DFT results

Ir₂Ni₅Ga(110) slab (Fmmm), d_slab = 8.3 Å by HSE12s (remark: doubtful: it includes the strain energy of another functional's geometry) -> E_surf 1.90 J m⁻²
RhAl₃(112̄0) slab (P6₃/mmc), d_slab = 8.5 Å by HISS (remark: doubtful: it includes the strain energy of another functional's geometry) -> E_surf 1.43 J m⁻²
Ta₃Ag₂(110) slab (I4/mmm), d_slab = 4.7 Å by PBEsol -> E_surf 1.99 J m⁻²
BaSn2Ge2 (I4/mmm), (100) surface, 9.8 Å film by mBEEF (remark: doubtful: it includes the strain energy of another functional's geometry) -> E_surf 0.39 J m⁻²